r²SCAN predicts that WFeMn$_2$O$_6$ (space group R3) has a maximum on-site magnetic moment of 4.05 μ_B, a saturation magnetization of 0.42 T and an E(lowest non-FM order) − E(FM) of -58 meV per magnetic atom.

r²SCAN gives Ni at infinite dilution in Mn5Si3-type Y$_5$Si$_3$ a solution energy of Ni on the Si site of -0.14 eV, a ΔH$_{sol}$(Ni on Si site) at saturation of 0.64 eV, a change in supercell volume on replacing one silicon atom with nickel of -3.4 Å3 and a binding energy E$_{bind}$ of the Ni–vacancy pair (Ni on the Si sublattice) of 0.09 eV.

r²SCAN gives a neutral S vacancy in ZnCo2S4 (space group Fd-3m) (S-rich) an E$_{form}$ of 2.75 eV.

r²SCANh predicts that Nb$_8$TlLi$_3$O$_{22}$ (space group P1) has an atomic volume of 12.2 Å^3/atom.